{"compound": "Sc4InN5", "space_group": "#166", "system": "-3% biaxial strain in the (0001) plane", "method": "PBE", "a [Å]": 3.134, "c-axis lattice parameter [Å]": 39.83, "ρ [g/cm^3]": 5.363, "mean NN distance [Å]": 2.233, "shortest In–neighbor distance in the first coordination shell [Å]": 2.296, "longest In bond length in the first coordination shell [Å]": 2.296}
{"compound": "In3Ga2Sb5", "space_group": "#160", "system": "+0.75% biaxial strain in the (0001) plane", "method": "PBEsol", "a [Å]": 4.531, "c-axis lattice parameter [Å]": 54.95, "ρ [g/cm^3]": 5.573, "mean NN distance [Å]": 2.727, "shortest In–neighbor distance in the first coordination shell [Å]": 2.797, "longest In bond length in the first coordination shell [Å]": 2.823}
{"compound": "CoCO3", "space_group": "R-3c", "observed": "a = 4.658, c = 14.958 Å (calcite type (cobalticalcite), 299 K, X-ray diffraction), density 4 g/cm³", "method": "PBEsol", "remark": "not the ground state", "a [Å]": 4.607, "c-axis lattice parameter [Å]": 14.61, "ρ [g/cm^3]": 4.412, "mean NN distance [Å]": 1.448}
{"compound": "LaTaO4", "space_group": "P-4m2", "system": "at 3 GPa", "method": "PBEsol", "a [Å]": 3.589, "c-axis lattice parameter [Å]": 5.636, "ρ [g/cm^3]": 8.783, "mean NN distance [Å]": 2.156, "mean distance d_avg of the 4 nearest atoms from the La site [Å]": 2.281}
{"compound": "LiPbN", "space_group": "P42/mmc", "system": "at 3 GPa", "method": "PBE", "a [Å]": 3.789, "c-axis lattice parameter [Å]": 6.902, "ρ [g/cm^3]": 7.644, "mean NN distance [Å]": 2.117, "shortest Pb–neighbor distance in the first coordination shell [Å]": 2.563, "longest Pb bond length in the first coordination shell [Å]": 2.563}
{"compound": "MgZn7O8", "space_group": "#12", "system": "+0.5% biaxial strain in the (001) plane", "method": "PBEsol", "a [Å]": 10.05, "lattice constant b [Å]": 3.034, "c-axis lattice parameter [Å]": 10.40, "ρ [g/cm^3]": 6.488, "mean NN distance [Å]": 2.118, "shortest Mg–neighbor distance in the first coordination shell [Å]": 2.110}
{"compound": "RbYOTe", "space_group": "#25", "system": "-0.75% biaxial strain in the (001) plane", "method": "PBEsol", "a [Å]": 3.851, "lattice constant b [Å]": 5.294, "c-axis lattice parameter [Å]": 6.369, "ρ [g/cm^3]": 4.067, "mean NN distance [Å]": 2.530, "shortest Y–neighbor distance in the first coordination shell [Å]": 2.135}
{"compound": "ZrAl3-type MnPd3", "system": "no spin", "observed": "MnPd3 (long-period Cu3Au-type superlattice, I4/mmm): a = 3.87 Å (powder, neutron diffraction)", "method": "PBE", "a [Å]": 3.837, "c-axis lattice parameter [Å]": 15.42, "ρ [g/cm^3]": 10.95, "mean NN distance [Å]": 2.703}